Computed values

| crystal | space group | case | theory | remark | result |
|---|---|---|---|---|---|
| ZrN | Fm-3m, No. 225 | stretched along [110], otherwise unconstrained | r2SCAN | - | transverse strain along [001] at 15% tensile strain -2.6 %; transverse strain along [001] at 17.5% tensile strain -3.1 %; transverse strain along [001] at 20% tensile strain -3.5 % |
| monoclinic ZrO2 | P2_1/c, No. 14 | silicon-titanium pair (Si_Zr–Ti_Zr), ground-state configuration in each charge state | HSE06 | the supercell may bias an open shell's anisotropy; not checked against measurements | E_f(strained) − E_f(unstrained) for q = -1 at E_F = E_VBM, hydrostatic ΔV/V_0 = -1.5% -5 meV; E_f(strained) − E_f(unstrained) for q = -1 at E_F = E_VBM, hydrostatic ΔV/V_0 = +1.5% 20 meV; strain-induced shift in formation energy under -2% in-plane biaxial strain on (001), q = -1, E_F = E_VBM -348 meV; strain-induced shift in formation energy under +2% in-plane biaxial strain on (001), q = -1, E_F = E_VBM 174 meV; change in defect formation energy at -1% strain under uniaxial stress along [100], charge state -1, Fermi level at the VBM -7 meV; change in defect formation energy at +1% strain under uniaxial stress along [100], charge state -1, Fermi level at the VBM 10 meV |
| the reaction cyclo[C(CH3)(Si)CHCHCHCH]* → (MeCp)* + Si* on Sc/Si-terminated ScSi(010) (axes c < a < b) | - | - | harmonic transition-state theory on r²SCAN+rVV10//rev-vdW-DF2 | the same calculation in rev-vdW-DF2 missed its lab check on barriers | log10 of the forward rate constant in s⁻¹ at 200 °C 10.1; log10 of the forward rate constant in s⁻¹ at 300 °C 10.5; log10 of the forward rate constant in s⁻¹ at 400 °C 10.8; base-10 logarithm of the per-site reverse rate constant in s⁻¹ at 300 °C and unit coverages -4.8 |
| zincblende InP | F-43m, No. 216 | oxygen-tin pair (O_P–Sn_In), trigonal C_3v center, charge q = 0 | r2SCAN | - | O–In separation averaged over 3 neighbours of the defect's oxygen atom (64-site supercell, single-k-point sampling) 2.177 Å; net integrated spin magnetization 0 Bohr magnetons |